First-principles data

| Formula | Case | Method | Remark | Result |
|---|---|---|---|---|
| conversion of adsorbed CH₃N(CH₂)CHCN(CH₃)CH₃ and adsorbed oxygen into adsorbed CH₃N(CH)CHCN(CH₃)CH₃ and adsorbed OH on Co(0001) | - | r²SCAN+rVV10//rev-vdW-DF2 | not checked against measurements | energy change of the surface reaction, each species adsorbed on its own 0.03 eV |
| splitting of CH₂CH(O)CHCH* into co-products CH₂CHO* and C₂H₂* on the (110) face of molybdenum | - | rev-vdW-DF2 | not checked against measurements | energy change of the surface reaction, each species adsorbed on its own -1.05 eV |
| Si0.5Ge0.5(100)-(2×1), with one F on each dimer atom | etch step F(g) → F (on its neighbour Si), with none of the surface's bonds parted (the first reaction of F• near the Ge-Si back bond of (*Si)2(*SiF)GeF), at a site where one Si atom starts bonded to Si at 2.35, Ge at 2.39, Ge at 2.40, Ge at 2.40 Å, 1.22 nm² cell | RPBE//r²SCAN+rVV10 | not checked against measurements; its electronic state is in doubt; one random arrangement of the alloy | reaction energy from the separated reactants to the product -3.45 eV |
| the reaction Ti(NH2)Cl3* → Ti(NH2)Cl2* + Cl* on N/Ti-terminated TiN(100) | - | r²SCAN+rVV10//rev-vdW-DF2 | this method puts whole depositions too far uphill | energy change of the surface reaction, each species adsorbed on its own 1.12 eV |
| splitting of CHCHC* into co-products CHC* and CH* on the (111) face of rhodium | - | optB88-vdW//rev-vdW-DF2 | not checked against measurements | energy change of the surface reaction, each species adsorbed on its own 0.00 eV |
| CH₃C(CH)NC(CH₃)(O)O(a) → CH₃C(CH)NC(CH₃)O(a) + O(a) on the Cu(111) facet | - | optB88-vdW//rev-vdW-DF2 | not checked against measurements | energy change of the surface reaction, each species adsorbed on its own -0.72 eV |
| the reaction Ir(C2H4)2(Cp)* → Ir(C2H4)(Cp)* + C2H4* on Ir(211) | - | RPBE//rev-vdW-DF2 | this method puts whole depositions too far uphill | energy change of the surface reaction, each species adsorbed on its own -2.12 eV |
| bare Ru(0001) slab | reaction TiCl4 → TiCl3* + Cl*, A = 1.01 nm² per cell | rev-vdW-DF2//r²SCAN+rVV10 | not checked against measurements; other bonds change too | ΔEr for forming the adsorbed products from the non-interacting reactants -2.99 eV |
| hydrogenated amorphous silicon-carbon alloy (a-SiC:H) with 42 at.% H (model composition Si₄₀C₄₄H₆₀) | reaction Si-CH3 + NH3 → Si-NH2 + CH4 of one molecule with one Si-CH3 bond, lowest obtained in a survey of bonds of the same type | PBE0-D3(BJ) on r²SCAN+rVV10 geometries | the same calculation in r2SCAN+rVV10 missed its lab check on reaction energies; the glass is a bond-switching model | reaction energy (relative to the gas-phase molecule and pristine glass, by-product in the gas phase, negative if exothermic) -0.75 eV |
| the reaction SiBrCl2* → SiBrCl* + Cl* on Si-terminated tetragonal MoSi2(112) | - | RPBE//rev-vdW-DF2 | not checked against measurements | energy change of the surface reaction, each species adsorbed on its own -0.16 eV |
| amorphous SiO2 with 4.1 OH per nm² | reaction O-[C6H15Si]* + HfCp(NMe2)3 → O-Hf(C5H5)(NMe2)2* + [C6H15Si]NMe2 (HfCp(NMe2)3 = (cyclopentadienyl)tris(dimethylamido)hafnium) at a full inhibitor layer of butyl(dimethylamino)dimethylsilane (bound by SiMe2(nBu)(NMe2) + H* → SiC6H15* + C2H7N; 2.1 per nm²), 1.45 nm² cell | r²SCAN+rVV10 | not checked against measurements; a spectator ligand has slipped on or left its metal; one patch of a glass that a learned potential made; the slab has a lower form | ΔEr for forming the adsorbed products from the non-interacting reactants 1.66 eV |
| NiSi(010) surface step CNH(ad) → CN(ad) + H(ad) (Ni/Si-terminated, cell edges b < a < c) | - | optB88-vdW//rev-vdW-DF2 | not checked against measurements | energy change of the surface reaction, each species adsorbed on its own -0.19 eV |